MnAg₂P₂S₆ [C2/c] by r²SCAN+rVV10 -> √⟨u_a²⟩ of Ag at 298 K 0.125 Å, Ag rms displacement from equilibrium along b, ⟨u_b²⟩^(1/2), at 298 K 0.126 Å, root-mean-square displacement of silver along the c axis at 298 K 0.319 Å, √⟨u_a²⟩ of Mn at 298 K 0.115 Å, Mn rms displacement from equilibrium along b, ⟨u_b²⟩^(1/2), at 298 K 0.109 Å, root-mean-square displacement of manganese along the c axis at 298 K 0.132 Å
SrMnSn [P4/nmm] by r²SCAN -> root-mean-square displacement of strontium along the c axis at 298 K 0.110 Å, root-mean-square displacement of strontium perpendicular to the c axis at 298 K 0.101 Å, root-mean-square displacement of manganese along the c axis at 298 K 0.098 Å, root-mean-square displacement of manganese perpendicular to the c axis at 298 K 0.110 Å, root-mean-square displacement of tin along the c axis at 298 K 0.107 Å, root-mean-square displacement of tin perpendicular to the c axis at 298 K 0.091 Å
K₂Mn(SeO₄)₂·2H₂O [P1̄] by r²SCAN+U -> √⟨u_a²⟩ of H at 298 K 0.187 Å, H rms displacement from equilibrium along b, ⟨u_b²⟩^(1/2), at 298 K 0.214 Å, root-mean-square displacement of hydrogen along the c axis at 298 K 0.185 Å, √⟨u_a²⟩ of Se at 298 K 0.098 Å, Se rms displacement from equilibrium along b, ⟨u_b²⟩^(1/2), at 298 K 0.121 Å, root-mean-square displacement of selenium along the c axis at 298 K 0.126 Å
Ga₂ZnSiAs₄ [I4̄2m] by r²SCAN -> root-mean-square displacement of arsenic along the c axis at 298 K 0.084 Å, root-mean-square displacement of arsenic perpendicular to the c axis at 298 K 0.083 Å
Sr3SiP4 [Pnma] by r²SCAN -> √⟨u_a²⟩ of P at 298 K 0.096 Å, P rms displacement from equilibrium along b, ⟨u_b²⟩^(1/2), at 298 K 0.093 Å, root-mean-square displacement of phosphorus along the c axis at 298 K 0.100 Å
CaZn(TeO3)2 [C2/c] by r²SCAN+rVV10 -> √⟨u_a²⟩ of Te at 298 K 0.102 Å, Te rms displacement from equilibrium along b, ⟨u_b²⟩^(1/2), at 298 K 0.117 Å, root-mean-square displacement of tellurium along the c axis at 298 K 0.113 Å, √⟨u_a²⟩ of O at 298 K 0.148 Å, O rms displacement from equilibrium along b, ⟨u_b²⟩^(1/2), at 298 K 0.153 Å, root-mean-square displacement of oxygen along the c axis at 298 K 0.126 Å
In₃AgSb₂Te₂ [P4̄m2] by r²SCAN+rVV10 -> root-mean-square displacement of tellurium along the c axis at 298 K 0.126 Å, root-mean-square displacement of tellurium perpendicular to the c axis at 298 K 0.138 Å
TiZnN₂ [I4̄2d] by r²SCAN -> root-mean-square displacement of zinc along the c axis at 298 K 0.083 Å, root-mean-square displacement of zinc perpendicular to the c axis at 298 K 0.078 Å, root-mean-square displacement of titanium along the c axis at 298 K 0.065 Å, root-mean-square displacement of titanium perpendicular to the c axis at 298 K 0.064 Å, root-mean-square displacement of nitrogen along the c axis at 298 K 0.078 Å, root-mean-square displacement of nitrogen perpendicular to the c axis at 298 K 0.073 Å
orthorhombic SnAg₃ by r²SCAN -> √⟨u_a²⟩ of Ag at 298 K 0.113 Å, Ag rms displacement from equilibrium along b, ⟨u_b²⟩^(1/2), at 298 K 0.121 Å, root-mean-square displacement of silver along the c axis at 298 K 0.123 Å, √⟨u_a²⟩ of Sn at 298 K 0.099 Å, Sn rms displacement from equilibrium along b, ⟨u_b²⟩^(1/2), at 298 K 0.104 Å, root-mean-square displacement of tin along the c axis at 298 K 0.110 Å
Y₂CuS₂O₁₄Te₂ [P1̄] by r²SCAN -> √⟨u_a²⟩ of Te at 298 K 0.072 Å, Te rms displacement from equilibrium along b, ⟨u_b²⟩^(1/2), at 298 K 0.083 Å, root-mean-square displacement of tellurium along the c axis at 298 K 0.080 Å, √⟨u_a²⟩ of S at 298 K 0.085 Å, S rms displacement from equilibrium along b, ⟨u_b²⟩^(1/2), at 298 K 0.079 Å, root-mean-square displacement of sulfur along the c axis at 298 K 0.080 Å
Sn₂BaS₅ [Pccn] by r²SCAN+rVV10 -> √⟨u_a²⟩ of S at 298 K 0.104 Å, S rms displacement from equilibrium along b, ⟨u_b²⟩^(1/2), at 298 K 0.108 Å, root-mean-square displacement of sulfur along the c axis at 298 K 0.121 Å
BaLa2Sc2O7 [P42/mnm] by r²SCAN -> root-mean-square displacement of barium along the c axis at 298 K 0.081 Å, root-mean-square displacement of barium perpendicular to the c axis at 298 K 0.087 Å, root-mean-square displacement of lanthanum along the c axis at 298 K 0.062 Å, root-mean-square displacement of lanthanum perpendicular to the c axis at 298 K 0.072 Å, root-mean-square displacement of scandium along the c axis at 298 K 0.072 Å, root-mean-square displacement of scandium perpendicular to the c axis at 298 K 0.059 Å
V₃Ba₅O₁₂Cl apatite by r²SCAN -> root-mean-square displacement of barium along the c axis at 298 K 0.087 Å, root-mean-square displacement of barium perpendicular to the c axis at 298 K 0.100 Å, root-mean-square displacement of vanadium along the c axis at 298 K 0.082 Å, root-mean-square displacement of vanadium perpendicular to the c axis at 298 K 0.083 Å, root-mean-square displacement of oxygen along the c axis at 298 K 0.113 Å, root-mean-square displacement of oxygen perpendicular to the c axis at 298 K 0.122 Å
CdZn4Se4S [Imm2] by r²SCAN -> √⟨u_a²⟩ of Cd at 298 K 0.124 Å, Cd rms displacement from equilibrium along b, ⟨u_b²⟩^(1/2), at 298 K 0.124 Å, root-mean-square displacement of cadmium along the c axis at 298 K 0.122 Å, √⟨u_a²⟩ of Zn at 298 K 0.113 Å, Zn rms displacement from equilibrium along b, ⟨u_b²⟩^(1/2), at 298 K 0.114 Å, root-mean-square displacement of zinc along the c axis at 298 K 0.115 Å
Zn₃LaAs₃ [Pnma] by r²SCAN -> √⟨u_a²⟩ of La at 298 K 0.116 Å, La rms displacement from equilibrium along b, ⟨u_b²⟩^(1/2), at 298 K 0.083 Å, root-mean-square displacement of lanthanum along the c axis at 298 K 0.097 Å, √⟨u_a²⟩ of Zn at 298 K 0.112 Å, Zn rms displacement from equilibrium along b, ⟨u_b²⟩^(1/2), at 298 K 0.104 Å, root-mean-square displacement of zinc along the c axis at 298 K 0.114 Å
FeSrF₅ [C2/c] by r²SCAN+U -> √⟨u_a²⟩ of Sr at 298 K 0.092 Å, Sr rms displacement from equilibrium along b, ⟨u_b²⟩^(1/2), at 298 K 0.094 Å, root-mean-square displacement of strontium along the c axis at 298 K 0.094 Å, √⟨u_a²⟩ of Fe at 298 K 0.088 Å, Fe rms displacement from equilibrium along b, ⟨u_b²⟩^(1/2), at 298 K 0.086 Å, root-mean-square displacement of iron along the c axis at 298 K 0.086 Å